First-principles data

crystal	system	method	remark	result
the reaction MoN(CO)2* → Mo(CO)2* + N* on Mo/N-terminated β-Mo2N(001)	-	harmonic transition-state theory on RPBE//rev-vdW-DF2	the surface itself rearranges; the barrier may be far too high, as the path may not begin at the reactant's lowest pose	log10 of the backward rate constant in s⁻¹ (300 °C, per site at unit coverages) -0.1
loss of one H atom from adsorbed CHNH to the surface, forming HCN* and H*, on Si-terminated MoSi₂(112) in the tetragonal phase	-	harmonic transition-state theory on r2SCAN+rVV10//rev-vdW-DF2	the same calculation in rev-vdW-DF2 missed its lab check on barriers	log10 of the forward rate constant in s⁻¹ (200 °C) 3.2; log10 of the forward rate constant in s⁻¹ (300 °C) 5.0; log10 of the forward rate constant in s⁻¹ (400 °C) 6.2
InGaZnO₄ quenched into the amorphous state at 270 K ps⁻¹	Zn atom (neighbours O at 1.85, 1.93, 2.06 and 2.16 Å; nearest metal In at 2.98 Å; 2.73 Å from the defect) at interstitial H (charge +1; as a hydroxyl; nearest metals Zn at 2.6 Å, Zn at 2.6 Å, Zn at 2.7 Å, In at 2.9 Å and Ga at 3.1 Å)	DFT-r2SCAN	not checked against measurements; a learned potential made the glass; without the cell's charged background, about 0.2 eV higher per unit of positive charge; with the core hole its sign may differ	initial-state Zn 1s binding-energy shift (relative to its element's mean in the defect-free film) 0.34 eV; initial-state Zn 1s binding-energy shift (relative to the same atom without the defect) -0.36 eV
slab model of the orthorhombic Pbcn ZrO₂ (100) surface (free-standing, 6 cation layers)	1 adsorbed H₂O per face per 29 Å² surface unit cell, indices based on a 5.0 × 5.6 × 5.2 Å unit cell	LDA on r2SCAN+rVV10 geometries	not checked against measurements; the Pbcn crystal isn't quite a minimum; sensitive to the arrangement of H	magnitude of the difference between its faces' vacuum levels 0.00 eV
methylated a-SiO₂ (SiOCH model) with 2.8 Si-CH₃ and 1.4 OH per nm²	Si3H8 adsorbed, lateral cell area: 1.45 nm²	transition-state theory on optB88-vdW//r2SCAN+rVV10	not checked against measurements; one patch of a glass that a learned potential made; the slab may have a lower form	log10 of the rate constant of molecular desorption in s⁻¹ (150 °C) 9.5; log10 of the rate constant of molecular desorption in s⁻¹ (250 °C) 10.9; log10 of the rate constant of molecular desorption in s⁻¹ (350 °C) 11.8; log10 of the rate constant of molecular desorption in s⁻¹ (450 °C) 12.5
the reaction COH* → OH* + C* on Co/Si-terminated CoSi(100)	-	harmonic transition-state theory on RPBE//rev-vdW-DF2	the surface itself rearranges	log10 of the backward rate constant in s⁻¹ (300 °C, per site at unit coverages) 1.2
atomic H adsorbed on bare Ru(0001)	coverage 0.99 per nm²	RPBE	the same calculation in r2SCAN+rVV10 missed its lab check	adsorption energy (negative if bound) -2.78 eV; adsorption energy (against half a free H2 molecule) -0.49 eV
AlCl3 adsorbed on fluorinated MgO(111), with 13.1 bridging F per nm²	molecular adsorbate, areal density 1.09 nm⁻²	r2SCAN+rVV10	not checked against measurements; counts from the monomer, though the vapour can be largely dimers	adsorption energy (negative if bound) -0.62 eV